DFT results

vdW-DF-cx gives titanium aluminium carbide 312 in #194 a density of states within about 0.4 eV of the Fermi level of 0.319 states/eV per atom.
PBEsol predicts that Cr4ZrMo3N8 in Cm (-3.6% uniaxial strain along [010]) has a density of states within about 0.4 eV of the Fermi level of 0.543 states/eV per atom, an energy relative to the unstrained cell of 18.12 meV/atom and a uniaxial stress, positive in tension of -17.69 GPa.
optB86b-vdW predicts that Mo₂WNbS₈ in #44 ((010) plane strained biaxially by +1%) has a density of states within about 0.4 eV of the Fermi level of 0.223 states/eV per atom.
r²SCAN+rVV10 predicts that Hf₃Ti₂Zr₂Si₅ in #5 (at 1.5 GPa) has a density of states within about 0.4 eV of the Fermi level of 0.616 states/eV per atom.
PBE predicts that Hf₂CN in #5 (ε_biax = +2.25% in the (001) plane, all other strains zero) has a density of states within about 0.4 eV of the Fermi level of 0.240 states/eV per atom, an energy relative to the unstrained cell of 21.79 meV/atom and a mean in-plane stress, positive in tension of 12.59 GPa.
PBE predicts that FePtNi2 in Pmm2 has a density of states within about 0.4 eV of the Fermi level of 0.894 states/eV per atom, a spin polarisation near the Fermi level of -53.60 % and a largest spin moment on one atom of 3.013 μB.
PBE predicts that Re2MoO9 in P4/mmm (on the lattice of W2MoO9) has a density of states within about 0.4 eV of the Fermi level of 0.181 states/eV per atom.
revTPSS predicts that Ti₃NbO₈ in #12 (remark: doubtful) has a density of states within about 0.4 eV of the Fermi level of 0.336 states/eV per atom and a spin polarisation near the Fermi level of 37.04 %.
r2SCAN predicts that NbMnC in Pnc2 (+3.6% uniaxial strain along [001], other dimensions held) has a density of states within about 0.4 eV of the Fermi level of 0.466 states/eV per atom, a spin polarisation near the Fermi level of 2.05 % and a largest spin moment on one atom of 2.594 μB.
PBEsol gives VTi₂HfO₈ in #65 (remark: doubtful) a density of states within about 0.4 eV of the Fermi level of 0.275 states/eV per atom and a spin polarisation near the Fermi level of 90.32 %.
PBE gives AgCuO4 in Imma a density of states within about 0.4 eV of the Fermi level of 0.702 states/eV per atom, a spin polarisation near the Fermi level of -2.41 % and a largest spin moment on one atom of 0.039 μB.
PBE gives CoBi2O6 in P42/mnm (on the lattice of CoSb2O6) a density of states within about 0.4 eV of the Fermi level of 0.419 states/eV per atom.
AM05 gives Ti₂ZrHfSi₈ in #38 ((001) plane strained biaxially by -2%) a density of states within about 0.4 eV of the Fermi level of 0.260 states/eV per atom.
PBEsol predicts that SnMg₁₄Li in #38 has a density of states within about 0.4 eV of the Fermi level of 0.395 states/eV per atom.
SCAN predicts that Si₅C₇ in #38 (at 0.5 GPa) has a density of states within about 0.4 eV of the Fermi level of 0.226 states/eV per atom.
PBEsol predicts that Ti₃HfN₂ in #31 ((001) plane strained biaxially by -2.4%) has a density of states within about 0.4 eV of the Fermi level of 0.520 states/eV per atom, an energy relative to the unstrained cell of 15.38 meV/atom and a mean in-plane stress, positive in tension of -7.824 GPa.
PBE+D3(BJ) gives Al₈CuAg₃ in #21 ((001) plane strained biaxially by +1.6%) a density of states within about 0.4 eV of the Fermi level of 0.335 states/eV per atom.
PBE+D3(BJ) predicts that MoW₂TaSe₈ in #156 has a density of states within about 0.4 eV of the Fermi level of 0.201 states/eV per atom.
PBE gives In₆N₅As in #8 a density of states within about 0.4 eV of the Fermi level of 0.070 states/eV per atom.
PBE gives W₃Nb₂TaC₅ in #8 ((010) plane strained biaxially by -2%) a density of states within about 0.4 eV of the Fermi level of 0.386 states/eV per atom.
r2SCAN predicts that Mg7MnAs4 in P-42m (at 1 GPa) has a density of states within about 0.4 eV of the Fermi level of 0.406 states/eV per atom, a spin polarisation near the Fermi level of -22.85 % and a largest spin moment on one atom of 3.777 μB.
LDA gives Ta₅Zr₂TiSi₄ in #35 (uniaxially strained by -2% along [010]) a density of states within about 0.4 eV of the Fermi level of 0.574 states/eV per atom, an energy relative to the unstrained cell of 6.008 meV/atom and a uniaxial stress, positive in tension of -6.373 GPa.
PBEsol gives Co₄NbTa in #166 (uniaxially strained by -3% along [1-100]) a density of states within about 0.4 eV of the Fermi level of 1.442 states/eV per atom, a spin polarisation near the Fermi level of -2.14 %, a largest spin moment on one atom of 0.137 μB, an energy relative to the unstrained cell of 13.24 meV/atom and a uniaxial stress, positive in tension of -11.57 GPa.
LDA gives V₂ZrHfS₈ in #10 (FM state) a density of states within about 0.4 eV of the Fermi level of 0.561 states/eV per atom, a spin polarisation near the Fermi level of 37.01 % and a largest spin moment on one atom of 0.698 μB.
WC predicts that Ni₃CoSi₈ in #65 ((001) plane strained biaxially by +0.5%) has a density of states within about 0.4 eV of the Fermi level of 0.204 states/eV per atom, an energy relative to the unstrained cell of 0.635 meV/atom and a mean in-plane stress, positive in tension of 1.510 GPa.
LDA gives Nb₂SSe₂Te in #156 (P3m1 chemical order, 19% hetero-pairs) a density of states within about 0.4 eV of the Fermi level of 0.782 states/eV per atom.
PBE+D3(BJ) predicts that Mo₃TaS₅Se₃ in #6 (uniaxially strained by -0.75% along [001]) has a density of states within about 0.4 eV of the Fermi level of 0.232 states/eV per atom, an energy relative to the unstrained cell of 0.345 meV/atom and a uniaxial stress, positive in tension of -0.529 GPa.
PBE gives CoRh in #227 a density of states within about 0.4 eV of the Fermi level of 1.362 states/eV per atom, a spin polarisation near the Fermi level of -35.23 %, a largest spin moment on one atom of 1.887 μB and an energy relative to the R-3m order of -4.809 meV/atom.
optB88-vdW gives ZrNb5N6 in C2/m a density of states within about 0.4 eV of the Fermi level of 0.450 states/eV per atom.
PBEsol predicts that Ti₄FeMnO₈ in #216 has a density of states within about 0.4 eV of the Fermi level of 0.630 states/eV per atom, a spin polarisation near the Fermi level of -36.69 % and a largest spin moment on one atom of 3.675 μB.
WC gives Zn₅CuO₆ in #156 (remark: doubtful) a density of states within about 0.4 eV of the Fermi level of 0.247 states/eV per atom.
r²SCAN+rVV10 predicts that MoRu₆Si₆ in #191 (remark: doubtful: the average over energy may be far from the value at the Fermi level itself, and can even change the other way) has a density of states within about 0.4 eV of the Fermi level of 0.616 states/eV per atom.